DFT-PBEsol run on rock-salt magnesia, interstitial B diffusion, path: the lowest for long-range travel, charge -1 (remark: the supercell may bias an open shell's anisotropy; not checked against measurements) finished: ΔP_min, lowest principal value of the transition-state elastic dipole tensor less the orientational average of the ground-state one (P > 0 for expansion) = -8.2 eV, second-largest eigenvalue of the migration dipole tensor P_sad − ⟨P_gs⟩, ground state averaged over its orientations, positive sign for dilation = 1.4 eV, largest eigenvalue of ΔP_ij = P_ij(saddle) − ⟨P_ij(ground state)⟩ averaged over orientations (positive for lattice expansion) = 14.2 eV
transition-state theory on HSE06-D3(BJ)//r2SCAN+rVV10 run on H-capped silicon (100)-(2×1) surface, one H on each atom of the dimers, (dimethylamino)trimethylsilane adsorbed, in-plane cell area 1.18 nm², pressure of the gas 10 Pa (remark: not checked against measurements) finished: log10 of the equilibrium fractional coverage of the molecular (non-dissociated) precursor state at 250 °C, ignoring its reactions = -8.3
DFT (LDA) run on polar orthorhombic (Pca21) Hf0.5Zr0.5O2 with In on 12.5% of the cation sites and Ta on 12.5% of the cation sites, stress-free, one quasi-random Hf12Zr12In4Ta4O64 cell finished: one third of the trace of the static dielectric tensor at fixed strain = 23.3, clamped static relative permittivity along a (long axis) = 20.8, κ along b (static, fixed strain) = 25.6, static k value along the polar c axis at fixed strain = 23.6
DFT-r2SCAN run on InAs (F-43m), perfect 60° dislocation, Burgers vector 1/2⟨110⟩, line along ⟨110⟩, glide plane (111), core structure: glide set, with a 5/7 ring and a single period, dipole array with cores 21 Å apart (remark: not checked against measurements; the cell has little or no gap, so it may not be converged) finished: lower end of the bond-angle range at the In core = 92 deg, widest bond angle at the indium core = 145 deg
HSE06 ΔSCF on r2SCAN+rVV10 geometries run on pristine (-111) facet of m-HfO2, W atom (bonded to 6 F, and to O of the surface) of intact adsorbed WF6, surface coverage 0.76 nm⁻² (remark: its lab check passed, but had no case like this; its calibration, in a metal, may not carry over; at best metastable, as a reacted form is lower; less sure, as electrons probably drifted into a level that the hole pulls down; functionals disagree widely; less sure for a transition metal in a compound) finished: BE(W 4f7/2) relative to E_vac of the surface prior to adsorption (single-line experimental calibration) = 43.39 eV
DFT-r2SCAN run on titanium mononitride (TiN) (Fm-3m, no. 225), shear plane (111), shear direction [-1-12], remaining stresses zero finished: linear-elastic shear modulus = 223 GPa
r2SCAN on HSE06 geometries run on wurtzite ZnO (P63mc), N on O's site next to N on O's site, charge -1, spin 1/2, about Cs symmetry, nucleus: O with 4 Zn at 1.96 to 2.02 Å, 3.22 Å from the atom with the most spin, mean of 2 alike finished: nuclear quadrupole coupling constant of ¹⁷O = 0.27 MHz, site spin magnetisation (Voronoi-cell integration) = 0.019 electrons
transition-state theory on HSE06-D3(BJ) on r2SCAN+rVV10 geometries run on S/graphene (single atom, free-standing sheet, C₆-ring vacancy with its 6 edge atoms replaced by O) (remark: not checked against measurements; assumes that the spin changes freely; rough, by a factor of ten or more; no tunnelling) finished: log₁₀ of the rate in s⁻¹ of crossing the membrane's permeation barrier from the landing site (T = 25 °C) = -18.7, log₁₀ of the rate in s⁻¹ of crossing the membrane's permeation barrier from the landing site (T = 400 °C) = -0.8
r2SCAN+rVV10 run on isolated slab with 6 metal-atom layers built from bulk ferroelectric Pca21 Hf0.5Zr0.5O2 in the (010) orientation, polar direction c, Hf/Zr/Hf/Zr plane sequence, each surface loses 1 O and gains as many NH per 27 Å² cell (remark: not checked against measurements; sensitive to the arrangement of H) finished: mean QTAIM charge of the cations in cation plane 1 from the surface with the higher vacuum level = 2.56 e, mean QTAIM charge of the cations in cation plane 2 from the surface with the higher vacuum level = 2.66 e, mean QTAIM charge of the cations in cation plane 3 from the surface with the higher vacuum level = 2.67 e, mean QTAIM charge of the cations in cation plane 4 from the surface with the higher vacuum level = 2.67 e, mean QTAIM charge of the cations in cation plane 5 from the surface with the higher vacuum level = 2.66 e, mean QTAIM charge of the cations in cation plane 6 from the surface with the higher vacuum level = 2.57 e
PBE0-D3(BJ)/SMD//B3LYP-D4 run on Ge-Si bond breaking by HF(aq) in SiGe modeled as a GeF3-SiH3 cluster, microsolvated by 3 extra waters, 1 mol/L etchant, associative route, not the most favorable path found (remark: this method missed its lab check; ωB97M-V's barriers for Ge and SiGe are far above those from measured etch rates) finished: free energy of activation ΔG_act (25 °C, max. rise from reactants or any prior minimum) = 181.5 kJ mol⁻¹
rev-vdW-DF2//r2SCAN+rVV10 run on NiCl2(10-14), reaction Ni* + 2 Cl* + Hdmae(g) → Ni vacancy + NiCl(dmae)(g) + HCl(g) (dmae = 2-dimethylaminoethoxide) at a top Ni atom (originally bonded to 5 Cl), 1.44 nm² cell (remark: r2SCAN+rVV10 missed its lab check on which materials etch) finished: energy of the overall reaction per atom removed = 2.46 eV
DFT-PBEsol run on Cl in place of Ru at the RuAl(110) / TiN(111) (N-terminated) coincidence interface, area per solute 1.64 nm², supercell with 13:21 surface cells, rotation angle 11.3°, in-plane strains in TiN of 1.7% and -1.2% (remark: the same calculation in r2SCAN missed its lab check; an idealized interface, with no sites tried inside the TiN) finished: change in Griffith work of interfacial separation per solute atom (Rice-Wang, negative if embrittling), solute on the TiN fracture surface = -1.30 eV